Calculated properties

We ran WC on monoclinic W2VNbO10 (C2) and found that its electronic density of states near the Fermi level (within about 0.4 eV) is 0.235 states/eV per atom, its spin polarization near E_F is 75.78 % and its highest spin moment of any atom is 1.447 μB. We ran DFT (LDA) on a zinc-for-iridium substitution in L10 IrV (P4/mmm) (1 out of 16) and found that its electronic density of states near the Fermi level (within about 0.4 eV) is 0.988 states/eV per atom. When a neutral native magnesium interstitial in triclinic Al2Au8Mg (P-1) (33-atom supercell) is calculated with WC, the electronic density of states near the Fermi level (within about 0.4 eV) is 0.225 states/eV per atom. When monoclinic Si2CGe (Pm) is calculated with DFT-HSE06, the electronic density of states near the Fermi level (within about 0.4 eV) is 0.075 states/eV per atom. We ran DFT-PBEsol on orthorhombic WV3 (Immm) (remark: doubtful: it relaxed to a cell whose proportions differ from the given one's by over 8%) and found that its electronic density of states near the Fermi level (within about 0.4 eV) is 1.284 states/eV per atom. When orthorhombic Al2Au2U (Cmme) is calculated with DFT (LDA) (remark: not the ground state), the electronic density of states near the Fermi level (within about 0.4 eV) is 1.815 states/eV per atom, the spin polarization near E_F is 69.54 % and the highest spin moment of any atom is 2.117 μB. We ran HSEsol on an aluminum-for-silicon substitution in 1T-SiTe2 (P-3m1) (doped with 11.1% aluminum) (remark: doubtful) and found that its electronic density of states near the Fermi level (within about 0.4 eV) is 0.289 states/eV per atom. We ran MVS on tetragonal Hf3Si2 (P4/mbm) and found that its electronic density of states near the Fermi level (within about 0.4 eV) is 0.531 states/eV per atom. When cubic PdBi2 (Pa-3) is calculated with SCAN, the electronic density of states near the Fermi level (within about 0.4 eV) is 0.431 states/eV per atom. We ran OFR2 on orthorhombic SnHgLa4Ag2 (Pmmm) and found that its electronic density of states near the Fermi level (within about 0.4 eV) is 0.947 states/eV per atom. When a neutral Ta vacancy (8-fold site) in Ta3W4 (I4/mmm) (35-atom cell) is calculated with DFT-r2SCAN, the electronic density of states near the Fermi level (within about 0.4 eV) is 0.680 states/eV per atom. We ran DFT-PBEsol on a neutral carbon vacancy (next to 4 Nb and 2 Ta) in cubic ordered Ta0.25Nb0.75C (Pm-3m) (32-atom supercell) and found that its electronic density of states near the Fermi level (within about 0.4 eV) is 0.365 states/eV per atom. We ran DFT-r2SCAN on a zirconium-for-hafnium substitution in tetragonal ZnNiRhHf (I-4m2) (1 out of 8) and found that its electronic density of states near the Fermi level (within about 0.4 eV) is 0.367 states/eV per atom. When In substituting for Al in V3Al (Pm-3n) (12.5% In) is calculated with HSE03+SOC, the electronic density of states near the Fermi level (within about 0.4 eV) is 1.074 states/eV per atom. We ran DFT-HSE06 on neutral scandium on the platinum site (14-fold site) in rhombohedral Pt3Sc2Mg2 (R-3m) (49-atom supercell) and found that its electronic density of states near the Fermi level (within about 0.4 eV) is 0.426 states/eV per atom. When neutral hydrogen in an interstitial position in tetragonal BiIn (I4/m) (24-atom supercell) is calculated with GAM, the electronic density of states near the Fermi level (within about 0.4 eV) is 0.499 states/eV per atom. When a cadmium-for-iron substitution in L12 Fe3Ge (1 out of 24) is calculated with DFT (LDA), the electronic density of states near the Fermi level (within about 0.4 eV) is 1.058 states/eV per atom, the spin polarization near E_F is -56.00 %, the net spin magnetic moment per cell is 45.72 μB and the highest spin moment of any atom is 2.083 μB. We ran MS-PBEl on a nitrogen-for-oxygen substitution (next to 2 In and 1 Ir) in monoclinic InIrO4 (P21/c) (1 out of 16) and found that its electronic density of states near the Fermi level (within about 0.4 eV) is 0.497 states/eV per atom. When a cadmium-for-silver substitution in tetragonal AgPd6Sb (P4/mmm) (1 out of 4) is calculated with r2SCAN+SOC, the electronic density of states near the Fermi level (within about 0.4 eV) is 0.716 states/eV per atom. We ran r2SCAN+SOC on triclinic V3Ti2ZrC6 (P-1) and found that its electronic density of states near the Fermi level (within about 0.4 eV) is 0.396 states/eV per atom. We ran DFT-PBEsol on a neutral scandium vacancy (next to 3 S) in rhombohedral Sc8PTe3S3 (R-3m) (30-atom supercell) and found that its electronic density of states near the Fermi level (within about 0.4 eV) is 0.527 states/eV per atom. We ran HSE06+D3(BJ) on a chlorine-for-oxygen substitution in tetragonal CoSr2O2Br2 (I4/mmm) (1 out of 10) and found that its electronic density of states near the Fermi level (within about 0.4 eV) is 0.055 states/eV per atom, its spin polarization near E_F is -100 %, its net spin magnetic moment per cell is 14 μB and its highest spin moment of any atom is 2.608 μB. We ran DFT-HSE06 on an osmium-for-iron substitution in rhombohedral FeV3Nb2 (R-3m) (1 out of 4) and found that its electronic density of states near the Fermi level (within about 0.4 eV) is 0.528 states/eV per atom. We ran DFT-HSE06 on cubic CuRhV6 (Pm-3) and found that its electronic density of states near the Fermi level (within about 0.4 eV) is 0.675 states/eV per atom. When trigonal Fe2TiSr3O9 (P-3m1) is calculated with PBEsol+U, the electronic density of states near the Fermi level (within about 0.4 eV) is 0.318 states/eV per atom, the spin polarization near E_F is 21.50 % and the highest spin moment of any atom is 3.906 μB. When a carbon-for-oxygen substitution in tetragonal IrO2 (P42/mnm) (doped with 12.5% carbon) is calculated with DFT-HSE06, the electronic density of states near the Fermi level (within about 0.4 eV) is 0.262 states/eV per atom. When monoclinic ReTa2S5Se (Cm) is calculated with SCAN, the electronic density of states near the Fermi level (within about 0.4 eV) is 0.390 states/eV per atom. When cubic ZnNiCoZr (F-43m) is calculated with r2SCAN+rVV10, the electronic density of states near the Fermi level (within about 0.4 eV) is 0.700 states/eV per atom. When a neutral sulfur vacancy (site 4 of 4) in orthorhombic MoNbZr2S8 (Imm2) (24-atom supercell) is calculated with r2SCAN+rVV10, the electronic density of states near the Fermi level (within about 0.4 eV) is 0.409 states/eV per atom. When tetragonal Cu5YLa4 (P4/mmm) is calculated with DFT (LDA), the electronic density of states near the Fermi level (within about 0.4 eV) is 0.985 states/eV per atom. We ran OFR2 on rhombohedral Al2Pd2Ti3 (R-3m) and found that its electronic density of states near the Fermi level (within about 0.4 eV) is 0.615 states/eV per atom, its spin polarization near E_F is 18.32 % and its highest spin moment of any atom is 1.153 μB. When a neutral iron vacancy in tetragonal Al2MnFe (P4/mmm) (32-atom supercell) is calculated with r2SCAN+rVV10 (remark: doubtful: it relaxed to a cell whose proportions differ from the given one's by over 8%), the electronic density of states near the Fermi level (within about 0.4 eV) is 0.613 states/eV per atom, the spin polarization near E_F is -47.71 %, the net spin magnetic moment per cell is 41.02 μB and the highest spin moment of any atom is 3.480 μB.